DFT results

Within r²SCAN with semicore states, an In atom (bonded to 6 O at 2.09 to 2.37 Å) in amorphous InGaZnO4 generated with a cooling rate of 3 K/ps (pristine, quenched model 7) (remark: such values missed their lab check, which had only other elements; a learned potential made the glass) is found to have a ¹¹⁵In C_Q of 136 MHz.
AlCl3F(a) → AlCl3(a) + F(a) on IrAl(110)-Al/Ir was studied in rev-vdW-DF2 (remark: this method puts whole depositions too far uphill), where its reaction energy at infinite separation of the adsorbed species equals 0.30 eV.
Within r²SCAN-D4//ωB97X-D3(BJ), the gas-phase oxidative addition MoHCp(CO)2 + NH3 → MoH2(NH2)Cp(CO)2 (remark: the same calculation in ωB97M-V missed its lab check on transition metals' reaction enthalpies; a species has a lower, rearranged form) is found to have a heat of reaction ΔH at 298 K of -23.6 kJ/mol.
parallel-stacked bilayer MoS2 in AbA BcB registry (biaxial strain of +4%, stacking sequence read from the bottom up, capital letters denote anions) was studied in rev-vdW-DF2 (remark: not checked against measurements), where its change in electrostatic potential from the bottom vacuum to the top vacuum equals -75.4 mV, its interlayer shear mode frequency in the rigid-layer approximation equals 23.5 cm⁻¹, its layer-breathing mode (LBM) frequency for rigid layers equals 38.4 cm⁻¹, its VB splitting at K (top two bands) equals 81 meV and its V_top − V_bottom (mean electrostatic potential at each layer's atoms) equals -74.4 mV.
Within r²SCAN+rVV10, the reaction O-H* + Ge2H6 → O-GeH2(GeH3)* + H2 on methylated amorphous SiO2 (a model of SiOCH), with 2.8 Si-CH3 and 1.4 OH per nm² (1.45 nm² cell) (remark: this method missed its lab check on barriers; one patch of a glass that a learned potential made; the slab may have a lower form) is found to have an E_TS − E_IS, with the adsorbed state as initial state (IS) of 1.98 eV and a saddle-point energy relative to the isolated reactants of 1.55 eV.
the copper–bromine neutral-atom pair in isolation (lowest electronic state identified) was studied in scalar-relativistic r²SCAN, where its highest occupied orbital eigenvalue ε_H at 0.25 Å equals -2.42 eV, its highest occupied orbital eigenvalue ε_H at 0.3 Å equals -2.60 eV, its highest occupied orbital eigenvalue ε_H at 0.35 Å equals -5.28 eV, its highest occupied orbital eigenvalue ε_H at 0.4 Å equals -4.31 eV, its highest occupied orbital eigenvalue ε_H at 0.45 Å equals -3.64 eV and its highest occupied orbital eigenvalue ε_H at 0.5 Å equals -2.73 eV.
Within ωB97M-V//ωB97X-D3(BJ), the loss of H⁻ from GeHFCl on gas-phase electron attachment to leave neutral GeFCl (remark: not checked against measurements) is found to have a thermochemical reaction threshold ΔE(0 K) of 0.33 eV.
atomic H adsorbed on GaN(10-10), with one F on each top Ga and one H on each top N (θ = 1.01 nm⁻²) was studied in r²SCAN+rVV10 (remark: a self-trapped state could be lower; the gap nearly closes, so it's sensitive to the cell and method), where its net QTAIM charge of the adsorbate equals 0.73 e, its vacuum energy level shift on adsorption equals -1.29 eV and its absolute Hirshfeld spin moment of the adsorbate equals 0.00 Bohr magnetons.
Within r²SCAN with semicore states, an O atom (bonded to 2 In and 1 Zn at 1.92 to 2.06 Å) in a-InGaZnO (In:Ga:Zn = 5:1:3) (pristine, quenched model 4) (remark: such values missed their lab check; a learned potential made the glass) is found to have a ¹⁷O quadrupolar coupling constant C_Q of 4.61 MHz.
Within r²SCAN+rVV10, one NH3 molecule in amorphous Si36N22C28H54 (SiCN:H, [H] = 39 at.%) (transition state with closest guest–host pair N···H at 2.02 Å, in one cell's bottleneck centred 1.9 Å from the nearest atom of the glass without the guest) (remark: the glass is a bond-switching model) is found to have a rigid-host harmonic frequency ω of guest mode 7 (in descending order of frequency) of 430 cm⁻¹, a rigid-host harmonic frequency ω of guest mode 8 (in descending order of frequency) of 350 cm⁻¹, a rigid-host harmonic frequency ω of guest mode 9 (in descending order of frequency) of 250 cm⁻¹, a rigid-host harmonic frequency ω of guest mode 10 (in descending order of frequency) of 220 cm⁻¹ and a rigid-host harmonic frequency ω of guest mode 11 (in descending order of frequency) of 210 cm⁻¹.
Within ωB97M(2) with measured sublimation enthalpies, the reaction 1/2 [RhCl(CO)2]2(g) + 1/2 H2(g) → Rh(s) + 2 CO(g) + HCl(g) (remark: the same calculation in ωB97M-V missed its lab check) is found to have a Δ_rH(298 K) of 1.09 eV.
Within rev-vdW-DF2 with HSE06 band edges, Co_i in bixbyite In2O3 (Δμ_i = 0 for all elements, relative to the elemental phases) (remark: a lower state may be missing; an unsure finite-size correction; not checked against measurements) is found to have a formation energy ΔE_f with the Fermi level at the center of the bandgap of 0.67 eV and a defect charge state q (E_F at midgap) of 3 e.
Within transition-state theory on r²SCAN+rVV10, tricarbonyl(1,3-cyclohexadiene)ruthenium adsorbed on a full inhibitor layer of bis(dimethylamino)dimethylsilane (bound by SiMe2(NMe2)2 → SiC6H17N2* + ½ H2; 1.9 per nm²) on bare Ru(0001) surface (lateral cell area: 1.57 nm²) (remark: not checked against measurements; it binds more strongly between the inhibitors; with estimated vibrations) is found to have a log10 of the molecular desorption rate constant in s⁻¹ at 150 °C of 12.3.
Within rev-vdW-DF2, C6H6_ads on molybdenum (321) (remark: this method missed its lab check on binding energies) is found to have a Gibbs free energy change on adsorption (harmonic) at 200 °C and 10 Pa of -1.29 eV, a Gibbs free energy change on adsorption (harmonic) at 300 °C and 10 Pa of -1.03 eV and a Gibbs free energy change on adsorption (harmonic) at 400 °C and 10 Pa of -0.77 eV.
Within r2SCAN, an O atom (bonded to 4 In; 3.80 Å from the defect) at interstitial H (charge -1; as H on metal; nearest metals In at 1.8 Å, In at 2.2 Å, In at 2.5 Å, In at 3.0 Å and In at 3.1 Å) in amorphous oxide of In and Ga in the atomic ratio 3:1 (remark: not checked against measurements; a learned potential made the glass; usually not the lowest form at this charge; without the cell's charged background, about 0.2 eV higher per unit of positive charge; with the core hole its sign may differ) is found to have an initial-state contribution to the O 1s binding energy shift from the average over O atoms in the defect-free film of -0.20 eV and an initial-state ΔBE(O 1s) vs. the same atom without the defect of 0.02 eV.
As2Pt2Sr (space group P21/c) (r2SCAN-relaxed structure, b < c < a) was studied in HSE06 + Boltzmann transport with a constant mean free path (remark: not checked against measurements), where its three-axis average of the transverse orbital MR at a field-mean free path product of 100 T nm equals 5.4 %, its three-axis average of the transverse orbital MR at a field-mean free path product of 1000 T nm equals 100 %, its longitudinal orbital magnetoresistance Δρ/ρ at Bℓ = 100 T nm, averaged over three axes equals 3.1 % and its longitudinal orbital magnetoresistance Δρ/ρ at Bℓ = 1000 T nm, averaged over three axes equals 38 %.
Within PBEsol on HSE06 geometries, Re_Si in Si-I (charge +1, spin 1, about Td symmetry, nucleus: Si with 4 Si at 2.35 to 2.37 Å, 3.88 Å from the atom with the most spin, mean of 12 alike) (remark: another electronic state than HSE06's; not a gapped ground state in this method; the isotropic part lacks core polarization) is found to have an isotropic HFCC of ²⁹Si of -3.99 MHz and a ²⁹Si anisotropic hyperfine parameter b (with A∥ = a + 2b) of -0.40 MHz.
H2S adsorbed on β-Si3N4(0001) with 6.0 NH2 and 6.0 NH per nm² (coverage 0.67 per nm², intact) was studied in RPA+rSE@PBEsol//r²SCAN+rVV10 (remark: not checked against measurements), where its adsorption energy, defined as E(adsorbate/surface) − E(surface) − E(free adsorbate) equals -0.26 eV.
the gas-phase dissociative electron attachment e⁻ + In(vinyl)3 → In(vinyl)2⁻ + C2H3 was studied in B2GP-PLYP-D3(BJ)//ωB97X-D3(BJ) (remark: not checked against measurements), where its thermochemical reaction threshold ΔE(0 K) equals 1.53 eV.
Within ωB97X-D3(BJ), gaseous POBr2⁻ (singlet, anion of: dibromooxophosphorus) is found to have a r(P-O) of 1.478 angstrom, a r(P-Br) (center to ligand) of 2.409 angstrom, a Br–P–Br angle of 95 ° and a Br–P–O angle of 106 °.
Within HSE06 ΔSCF on HSE06+D3(BJ) geometries, an O atom (bonded to 3 Hf at 2.15 to 2.31 Å; 0.0 Å from the defect's centre; 2.0 Å into the amorphous HfO2 from the interface) at an O dangling bond (backed by three Hf) (charge -1; 2.0 Å into the amorphous HfO2 from the interface) in a stack of amorphous HfO2 on monolayer WS2 (remark: atoms' shifts narrowly missed their lab check; one small model of the interface) is found to have a defect-induced shift in the O 1s binding energy of the same atom of -2.54 eV.
Within B3LYP-D4/C-PCM, the intermediate in the aqueous cleavage of the Si-Si bond of SiH2(OH)-SiH3 (a cluster model of silicon) by water (3 further explicit waters, in pure water, direct path with no adduct; at this point: with the bond broken and a new group on the center) is found to have an interatomic distance r(Si-Si) for the bond to the departing group of 4.191 angstrom.
P21/c Hf0.5Zr0.5O2 with 3.12% of the cations replaced by Be, charge-balanced by O vacancies at 1.56% site concentration (zero stress, one Zr16Hf15BeO63 special quasirandom structure (SQS)) was studied in r²SCAN+rVV10, where its monoclinic angle β equals 99.1 ° and its volume per cation site equals 34.63 Å3.
Within r2SCAN, an O atom (bonded to 2 In and 1 Zn; 2.80 Å from the defect) at an O vacancy holding one H (charge +1; as H on metal; the missing O was bonded to 3 In; nearest metals In at 2.1 Å, In at 2.3 Å, In at 2.4 Å, In at 2.9 Å and Zn at 3.2 Å) in a-InGaZnO (In:Ga:Zn = 10:1:1) (remark: such values missed their lab check; a learned potential made the glass) is found to have a ¹⁷O quadrupolar coupling constant C_Q of 4.57 MHz and a η (EFG) of 0.48.